At the PET-OMAD-S (machine-learned potential) level, a neutral missing As atom (site 5 of 5) in Ba$_7$Ga$_4$As$_9$ [Pmmn] (40-atom simulation cell, with respect to the elemental phases) shows a formation energy E$_f$ of 1.58 eV.
At the GGA-PBEsol level, a neutral O interstitial defect in fcc Pd (27-atom simulation cell, with respect to the elemental phases) (remark: doubtful) shows a formation energy E$_f$ of 1.50 eV.
At the GGA-PBEsol level, neutral antisite Ag on the As sublattice in proustite Ag$_3$AsS$_3$ (28-atom simulation cell, with respect to the elemental phases) shows a formation energy E$_f$ of 1.58 eV.
At the r2SCAN meta-GGA level, a neutral missing S atom (site 1 of 2) in ordered In$_{1.5}$Ga$_{0.5}$S$_3$ [R3] (30-atom simulation cell, with respect to the elemental phases) (remark: doubtful: it includes the strain energy of another functional's geometry) shows a formation energy E$_f$ of 1.74 eV.